Calculated properties

H12CrN4Cl2I in C2/m; LDA; largest spin moment on one atom 3.116 μB
hübnerite (MnWO4), (001) slab, 7.5 Å film; r²SCAN; largest spin moment on one atom 4.483 μB
VCo2Sn in Fm-3m; PW91; largest spin moment on one atom 1.059 μB
MgCr2Se4 in Fd-3m; r²SCAN0; largest spin moment on one atom 3.234 μB